compound  space group  case  method  remark  result
AlN  F-43m  As on N's site at the intrinsic stacking fault on (111), charge 0, relative to its site in the bulk  PBEsol on rescaled r2SCAN geometries (VASP)  not checked against measurements  E_site (hexagonal stacking, 0.3 Å from the fault midplane toward the anion face) 0.240 eV; segregation energy in a hexagonally stacked layer 2.2 Å from the fault centre towards the cation face 0.120 eV; E_seg (cubic stacking, 4.7 Å from the fault midplane toward the cation face) -0.062 eV
cubic aluminium antimonide (AlSb)  F-43m, No. 216  Sb vacancy at the intrinsic (111) stacking fault, +1 charge state, referenced to the corresponding bulk site on the energetically favored side of the polar fault  HSE06 on r2SCAN geometries (VASP)  not checked against measurements; the reference site may not be converged; a lower structure may be missing; uncertain by about 0.005 eV from the potential step across the fault  E_site (hexagonal stacking, 0.5 Å from the fault midplane toward the anion face) -0.086 eV; segregation energy in a hexagonally stacked layer 3.1 Å from the fault centre towards the cation face -0.163 eV